- H2S adsorbed on the clean TiN(100) surface, coverage 0.86 per nm², intact: vdW-DF2 shortest interfacial S-Ti bond, adsorbate S to substrate Ti 2.82 Å
- thiophene adsorbed on bare C54-TiSi2(001), coverage 0.64 per nm², intact: rev-vdW-DF2 (remark: the thin slab distorts; the surface is metastable, as it has a lower form) shortest interfacial S-Ti bond, adsorbate S to substrate Ti 2.66 Å
- H2S on the pristine TiO2-terminated (001) surface of tetragonal SrTiO3, coverage 0.83 per nm², intact: r2SCAN+rVV10 (remark: the real surface's reconstruction is left out) shortest interfacial S-Ti bond, adsorbate S to substrate Ti 2.69 Å, largest S-H bond length change, adsorbed minus free molecule 0.004 Å
- H2S on an unpassivated rutile TiO2(110) surface, coverage 0.87 per nm², intact: r2SCAN+rVV10 shortest interfacial S-Ti bond, adsorbate S to substrate Ti 2.71 Å, closest H···O hydrogen-bonding contact, adsorbate S-H as donor 2.13 Å, largest S-H bond length change, adsorbed minus free molecule 0.014 Å